According to PET-MAD-S 1.6 (machine-learned potential), VW2Si2C5 in P3m1 has a heat of formation of 0.17 eV per atom.
According to PET-OMAD-S (machine-learned potential), MgKRbH4 in I4mm has a heat of formation of -0.28 eV per atom.